When one impact of a neutral 35 eV Ar atom on F-passivated 2×1 Si(100) surface with each dimer atom capped by a single F (incident along the normal, aimed at a point 0.1 Å from the highest Si atom, on a line that passes 0.59 Å from F 1.5 Å above the top and 0.10 Å from Si at the top, slab at 0 K) is calculated with PBEsol on r2SCAN geometries (remark: not checked against measurements; one trajectory, not a mean), the E_final − E_initial (relaxed slab + outgoing species at rest vs. untouched slab + free projectile) is 3.07 eV.
When one impact of a neutral 25 eV Ar atom on rearranged form of amorphous SiO2 with F (incident along the normal, on a line that passes 0.81 Å from F at the top and 1.47 Å from Si 1.3 Å below the top, slab at 0 K) is calculated with DFT (r2SCAN) (remark: not checked against measurements; one trajectory, not a mean; a learned potential made the glass), the E_final − E_initial (relaxed slab + outgoing species at rest vs. untouched slab + free projectile) is 2.88 eV.